DFT results

Within transition-state theory on optB88-vdW//r2SCAN+rVV10, tricarbonyl(1,3-cyclohexadiene)ruthenium adsorbed on a full inhibitor layer of 3-hexyne (bound by hexyne → C6H9* + ½ H2; 3.2 per nm²), less one molecule per cell, on bare Ru(0001) slab (A = 1.57 nm² per cell) (remark: not checked against measurements; it binds more strongly between the inhibitors; with estimated vibrations) is found to have a common logarithm of k$_{des}$ in s⁻¹ for the molecularly adsorbed species leaving intact at 150 °C of 10.9 and a common logarithm of k$_{des}$ in s⁻¹ for the molecularly adsorbed species leaving intact at 250 °C of 12.3. One impact of a neutral 25 eV Ar atom on F-terminated Si(100)-(2×1) (one F per dimer atom) (incident along the normal, on a line that passes 1.28 Å from F 1.5 Å above the top and 1.26 Å from Si at the top, slab at 0 K, depths below the host's highest atom, negative above it) was studied in r2SCAN molecular dynamics (remark: one trajectory, not a mean), where its increase in potential energy at t = 245 fs equals 14.85 eV and its increase in potential energy at t = 410.5 fs equals 11.23 eV. SiH2I2 adsorbed on amorphous InGaZnO4 with 6.9 OH per nm² (coverage 0.86 per nm², intact) was studied in rev-vdW-DF2//r2SCAN+rVV10 (remark: not checked against measurements; one small patch, and a learned potential made the glass; the surface is metastable, as it has a lower form; at best metastable, as a reacted form is lower in r2SCAN+rVV10), where its electronic adsorption energy ΔE$_{ads}$, exothermic negative equals -0.80 eV. The reaction Si-O + H2O → Si-OH + H-O of one molecule with one Si-O bond in ZrSiO$_{4}$ (amorphous) (at one 1.62 Å bond picked for a low product, with the attacked Si bonded to 4 O, and the leaving O to 1 Si and 2 Zr at angles of 90° and 171° to the bond, in the product) was studied in r2SCAN+rVV10 (remark: a learned potential made the glass; other bonds change too; the attacked bond doesn't fully break), where its d(Si–O) between the attacked and leaving atoms equals 1.72 Å, its distance from the molecule-derived O to the attacked Si site equals 1.86 Å, its O(molecule)–H(transferred) distance equals 3.22 Å and its distance between the leaving-group oxygen and the transferring hydrogen equals 1.00 Å. the electron-induced heterolytic cleavage MoHCl$_{2}$ → MoCl$_{2}$⁺ + H⁻ in the gas phase was studied in r2SCAN-D4//ωB97X-D3(BJ) (remark: not checked against measurements), where its 0 K thermochemical limit for the reaction equals 10.33 eV. Within rev-vdW-DF2, Mo(PhEt) adsorbed on Mo(111) (PhEt: ethylbenzene) is found to have a q$_{ads}$ (Bader) of -0.10 e, a work function shift on adsorption at 1 adsorbate per 1.2 nm² of -0.71 eV and an ω$_{max}$ of the adsorbate (harmonic) of 3103 1/cm. Within ωB97M-V//ωB97X-D3(BJ), the gas-phase dissociative ionization e⁻ + BCl(NEt2) → BCl⁺ + NEt2 + 2 e⁻ (remark: not checked against measurements) is found to have a 0 K thermochemical limit for the reaction of 13.46 eV. gaseous Al(iBu)3⁺ (doublet, cation of: triisobutylaluminium (TIBA)) was studied in ωB97X-D3(BJ), where its zero-point energy E$_{ZP}$ equals 9.940 eV. Within DFT (PBEsol), Mo on Si's site in alpha-MoSi2 (I4/mmm) (remark: not checked against measurements) is found to have a relaxation volume of 6.4 Å³, a change in total magnetic moment due to the defect of 0.0 μB, a slope of the defect formation energy versus biaxial strain in the (001) plane (tensile positive) of -113 meV/% and a strain derivative of the defect formation energy under uniaxial tension along [100] of -42 meV/%. rutile SnO2 (P42/mnm) was studied in r2SCAN + 3- and 4-phonon and isotope scattering (remark: not checked against measurements), where its mode-averaged phonon scattering rate at room temperature for a frequency of 1.5 THz equals 15 ns⁻¹, its mode-averaged phonon scattering rate at room temperature for a frequency of 2 THz equals 26 ns⁻¹, its mode-averaged phonon scattering rate at room temperature for a frequency of 3 THz equals 52 ns⁻¹, its mode-averaged phonon scattering rate at room temperature for a frequency of 4 THz equals 90 ns⁻¹, its mode-averaged phonon scattering rate at room temperature for a frequency of 6 THz equals 170 ns⁻¹ and its mode-averaged phonon scattering rate at room temperature for a frequency of 8 THz equals 230 ns⁻¹. P on Al's site in α-Al2O3 (R-3c) (charge -3, spin 1/2, about C1 symmetry, nucleus: P with 2 O at 1.87 to 1.94 Å, part of the defect and with the most spin) was studied in hybrid DFT (HSE06) (remark: this charge is never the stable one; the isotropic part lacks core polarization), where its isotropic component of the phosphorus-31 hyperfine tensor equals 57.0 MHz and its ³¹P anisotropic hyperfine coupling constant b (A∥ = a + 2b) equals 262 MHz. Within rev-vdW-DF2//r2SCAN+rVV10, MoCl5 adsorbed on a full inhibitor layer of 3-hexyne (bound by hexyne → C6H9* + ½ H2; 3.4 per nm²), less one molecule per cell, on bare W(110) slab (A = 1.48 nm² per cell) (remark: not checked against measurements) is found to have a molecular adsorption energy, E(surface + molecule) − E(surface) − E(molecule) of -4.35 eV. The 18 Ga atoms in amorphous In-Ga-Zn oxide (In:Ga:Zn = 1:1:2) (defect-free, quenched sample 2) was studied in DFT (r2SCAN) (remark: such values missed their lab check; a learned potential made the glass), where its ⁷¹Ga C_Q magnitude averaged over all sites equals 15.5 MHz and its average absolute nuclear quadrupole coupling constant (C_Q) of ⁷¹Ga for the 16 sites with 4-fold oxygen coordination equals 16.2 MHz. The reaction HfCp2Cl2 → Hf(C5H5)Cl2* + C5H5* (HfCp2Cl2 = dichlorobis(cyclopentadienyl)hafnium) on bare TiN(100) surface (A = 1.16 nm² per cell) was studied in r2SCAN+rVV10 (remark: not checked against measurements), where its reaction energy from the separated reactants to the adsorbed products, with the surface annealed equals -2.23 eV. Within r2SCAN-D4//ωB97X-D3(BJ), gaseous PO2F (name: fluorodioxophosphorus) (remark: not checked against measurements) is found to have a vertical ionization potential of 12.66 eV, an adiabatic ionization energy (AIE) of 12.46 eV, a vertical electron affinity (VEA) of 0.70 eV, an adiabatic electron affinity EA_ad of 2.04 eV and a vertical photodetachment energy of the anion of 3.22 eV. A Ga atom (bonded to 5 O; 3.66 Å from the defect) at an O vacancy holding one H (charge -1; as H on metal; the missing O was bonded to 1 In and 3 Zn; nearest metals Zn at 1.6 Å, Zn at 1.8 Å, In at 2.0 Å, Zn at 2.2 Å and Zn at 3.1 Å) in amorphous 5:1:6 indium-gallium-zinc oxide was studied in DFT (r2SCAN) (remark: not checked against measurements; a learned potential made the glass; it may ionize in a larger cell; metals trap two of the electrons, and in HSE06 such forms are almost never as stable as charge +1; without the cell's charged background, about 0.2 eV higher per unit of positive charge; with the core hole its sign may differ), where its Ga 1s binding energy shift in the initial-state approximation, relative to the Ga mean in the pristine film equals -0.07 eV and its initial-state Ga 1s core-level shift (CLS) from the same atom's binding energy in the pristine structure equals -0.11 eV. Within ωB97M-V//r2SCAN+rVV10, the reaction AlI* + F* + SiI4(g) → AlI2* + SiFI3(g) at the added Al atom (originally bonded to 5 F) on α-AlF$_{3}$(01$\bar{1}$2) with one extra AlF$_{3}$ formula unit (surface area of 1.92 nm² per cell) (remark: not checked against measurements; a state may be metastable) is found to have a ΔE of ligand uptake of -0.02 eV. Within r2SCAN+rVV10, an unsupported 12-cation-layer (101) slab cleaved from ferroelectric o-ZrO$_{2}$ (Pca21) (P ∥ c, OH⁻(ads) on the P+ face and H⁺(ads) on the P− face, 1 of each per 37 Å² cell) (remark: not checked against measurements) is found to have a mean cation q$_{Bader}$ (cation layer 1 from the +P face) of 2.62 e, a mean cation q$_{Bader}$ (cation layer 2 from the +P face) of 2.66 e, a mean cation q$_{Bader}$ (cation layer 3 from the +P face) of 2.68 e, a mean cation q$_{Bader}$ (cation layer 4 from the +P face) of 2.68 e, a mean cation q$_{Bader}$ (cation layer 5 from the +P face) of 2.68 e and a mean cation q$_{Bader}$ (cation layer 6 from the +P face) of 2.68 e. Within DFT (r2SCAN), polar orthorhombic (Pca21) ZrO2 with Y on 6.25% of the cation sites, compensating vacancies on 1.56% of the O sites and uncompensated vacancies on 1.56% of the O sites (stress-free, one quasi-random Zr30Y2O62 cell, lowest unconstrained path found for polarization reversal in 32 formula units) (remark: not checked against measurements; a path that begins at a vacancy wasn't tried) is found to have a transition-state energy for polarization switching, relative to the initial polar state of 33.6 meV per formula unit. Within CCSD(T)//ωB97X-D3(BJ), dissociative electron ionisation of an isolated ZrCl$_{4}$ molecule giving neutral ZrCl$_{3}$, Cl⁺ and 2 outgoing electrons (remark: not checked against measurements) is found to have a 0 K thermochemical limit for the reaction of 17.78 eV. Within scalar-relativistic r2SCAN, a free pair of neutral boron and sodium atoms (lowest-energy electronic state found) is found to have a HOMO eigenvalue at an interatomic distance of 0.25 Å of -6.01 eV, a HOMO eigenvalue at an interatomic distance of 0.3 Å of -5.63 eV, a HOMO eigenvalue at an interatomic distance of 0.35 Å of -4.01 eV, a HOMO eigenvalue at an interatomic distance of 0.4 Å of -3.90 eV, a HOMO eigenvalue at an interatomic distance of 0.45 Å of -3.94 eV and a HOMO eigenvalue at an interatomic distance of 0.5 Å of -4.06 eV. Within RPBE//rev-vdW-DF2, bond cleavage in TaCl$_{3}$* yielding TaCl$_{2}$* + Cl* on ε-TaN(10$\bar{1}$1) terminated by N atoms (remark: may be bound too weakly, as this method favours another spin) is found to have a transition-state energy relative to the adsorbed reactant of 0.29 eV and an apparent activation barrier, referenced to the gas-phase reactant of -3.88 eV. Within r2SCAN ΔSCF on r2SCAN+rVV10 geometries, a C atom (in C3H9O3Si; bonded to 2 H, O and Si) of the adsorbed product of the step O-SiMe3* + O3 → O-SiMe2(CH2-OOOH)* (earlier: SiMe3(NMe2) binds at O-H and loses NMe2 as HNMe2) on hydroxylated α-cristobalite SiO$_{2}$(101) (single silanols, 4.9 OH/nm²) (coverage 0.61 × 10¹⁴ cm⁻²) (remark: not checked against measurements; the product may have lower forms) is found to have a shift in carbon 1s binding energy from its value for C bonded to 3 H and one Si in N,N-dimethyltrimethylsilylamine vapour of 1.65 eV, an initial-state term of the carbon 1s core-level shift (CLS), taking carbon bonded to 3 H and Si in an isolated (CH₃)₃SiN(CH₃)₂ molecule as zero of 2.38 eV and a final-state (relaxation) part of the C 1s binding-energy shift vs C bound to 3 H and one Si in gaseous (dimethylamino)trimethylsilane of -0.73 eV. Within rev-vdW-DF2, As_Cu in CuAl$_{2}$(001) (θ phase, Al-terminated, site depth 3.5 Å) (remark: this method missed its lab check on pure metals) is found to have a reaction energy of As-for-Cu substitution by AsH$_{3}$ gas, with 3/2 H$_{2}$(g) and solid Cu as by-products of 0.54 eV.